Calculations on a freestanding ZrO2 membrane with (-111) faces and 6 cation layers, derived from the monoclinic P21/c polymorph (with 2 H2O taken up on each face, doped with 1 Ge for Zr per 44 Å² cell, dopants in the middle layers) with LDA on r²SCAN+rVV10 geometries (remark: not checked against measurements) yield a solution energy (taking up rutile GeO2 and giving off monoclinic ZrO2) of 1.061 eV per Ge.
With r²SCAN+rVV10, we obtain for an isolated slab with 6 metal-atom layers built from bulk P42/nmc HfO2 in the (101) orientation (indexed on a 3.6 × 3.6 × 5.2 Å cell, bare, doped with 1 N for O and 1 F for O per 45 Å² cell, dopants in the middle layers) (remark: not checked against measurements; the doped film is only metastable) a mean change on doping in the bond vectors of cation layer 1 (counted from the surface, mean of both faces) of 0.01 Å, a mean change on doping in the bond vectors of cation layer 2 (counted from the surface, mean of both faces) of 0.04 Å and a mean change on doping in the bond vectors of cation layer 3 (counted from the surface, mean of both faces) of 0.10 Å.
Calculations on the aqueous oxidation of the Ge-Ge bond of Ge(OGeH3)(GeH3)2-GeH3 (a cluster model of germanium under its native oxide) by peracetic acid (3 further explicit waters, etchant at 1 mol/L, multistep oxidation) with r²SCAN-D4/SMD//B3LYP-D4 (remark: this method missed its lab check; the change with temperature is unreliable; ωB97M-V's barriers for Ge and SiGe are far above those from measured etch rates) yield a log10 of the Eyring rate per bond in s⁻¹ (80 °C, 1 mol/L of etchant) of -1.2.
With PBEsol, we obtain for Co in place of W at the WSi2(110) (tetragonal) / TiN(111) (Ti-terminated) coincidence interface (one solute atom per 0.71 nm², matched at 4:9 surface cells, rotated by 0.2°, TiN strained by 1.2% and 0.4%) (remark: the same calculation in r2SCAN missed its lab check; an idealized interface, with no sites tried inside the TiN; the conductor would break within itself first) a Rice-Wang change in the work of separation per solute atom (negative if embrittling) (solute on the WSi2 fracture surface) of -0.64 eV.
With PBE0-D3(BJ)/SMD//B3LYP-D4, we obtain for the aqueous SiH2(GeH3)-GeH3 + F⁻ reaction (Si–Ge cleavage, SiGe cluster model) (2 further explicit waters, etchant at 1 mol/L, associative path) (remark: this method missed its lab check; ωB97M-V's barriers for Ge and SiGe are far above those from measured etch rates) a Gibbs energy barrier at 25 °C (largest rise from the reactants or any minimum reached first) of 73.1 kJ/mol and a log10 of the Eyring rate per bond in s⁻¹ (25 °C, 1 mol/L of etchant) of 0.0.
With PW6B95-D3(BJ)//ωB97X-D3(BJ), we obtain for the gas-phase abstraction channel Ru(cymene)(chd) + CH3 → Ru(cyclo[C(CH(CH3)2)CHCHC(CH2)CHCH])(chd) + CH4 (chd: 1,3-cyclohexadiene, cymene: p-cymene) (remark: the same calculation in ωB97M-V missed its lab check on activation energies) an activation enthalpy at 298 K (from separated reactants, doublet path) of 31.5 kJ/mol.
With HSE06 on r²SCAN+rVV10 geometries, we obtain for ZrO2 in the polar orthorhombic Pca2_1 structure with Mg replacing 3.12% of the cations and O vacancies on 1.56% (compensating) and 1.56% (uncompensated) of the O sites (stress-free, one quasi-random Zr31MgO62 cell) (remark: not checked against measurements) a calculated band gap (counting any defect levels) of 2.40 eV.
Calculations on the aqueous conversion of [La(C6H4O2)2(H2O)5]⁻ (distorted capped square antiprismatic, singlet, ligand bound by 4 phenolic O) to [La(C6H4O2)2(H2O)3]⁻ (capped octahedral, singlet, ligand bound by 4 phenolic O) (balanced by liquid water; ligand, in any protonation state: catecholate) with r²SCAN-D4/SMD//B3LYP-D4 with no outer waters (remark: not checked against measurements) yield a standard Gibbs energy change at 25 °C of -1.3 kJ/mol.
With HSE06 on r²SCAN geometries, we obtain for an O atom (bonded to 3 In and 1 Ga; to 2 In and 1 Ga without the defect; 3.54 Å from the defect) at an O vacancy holding two H (charge 0; as one H on metal and a hydroxyl; the missing O was bonded to 3 In; nearest metals In at 2.0 Å, In at 2.2 Å, In at 2.3 Å, Zn at 3.0 Å and In at 3.2 Å) in InGaZnO4 with an amorphous structure (remark: such values missed their lab check; a learned potential made the glass; includes a lasting rearrangement of the glass) a quadrupole coupling C_Q of ¹⁷O of -2.54 MHz.
Calculations on an individual Ni adatom at the Pd(111) B-step with triangular microfacets with transition-state theory on PBEsol (remark: the same calculation in r2SCAN+rVV10 missed its lab check on barriers; only a scale, as the barrier is under 3 kT) yield a rate per path of hopping on the terrace (400 °C) of 2.1e+11 s⁻¹.
With r²SCAN ΔSCF, we obtain for a pair made of N-site C and Al-site Zr in aluminum nitride (AlN) (charge 0, atom: Al with 3 N at 1.90 Å and 1 C at 1.92 Å, 1.9 Å from the defect) (remark: such values missed their lab check, which had only other elements) a core-level Al 2p binding-energy shift (relative to the perfect crystal) of -0.59 eV, an initial-state part of the Al 2p shift (relative to the perfect crystal) of -0.42 eV and a final-state (screening) part of the Al 2p shift (relative to the perfect crystal) of -0.17 eV.
Calculations on a S interstitial defect in molybdenum carbide (Mo2C) (Pbcn) (another low site, S takes a site of C and pushes that atom out, S next to 6 Mo and 1 C, host C displaced off the lattice sites, 0.47 Å from the nearest ideal C site) with r2SCAN (remark: not checked against measurements; the lowest interstitial has a host atom off its site, which may take a high barrier to reach) yield a relative energy (above r2SCAN's most stable site, which has S next to 6 Mo, host C displaced off the lattice sites; without zero-point energy) of 0.03 eV.